Cu-for-Si substitution at the (110) twin interface in MnP-type NiSi, solute on the Si site 3.3 Å away from the interface plane, boundary area of 0.68 nm² per solute atom by DFT (r2SCAN) (remark: not checked against measurements) → segregation energy from substitutional solution in the NiSi bulk (negative when the solute is bound) -0.05 eV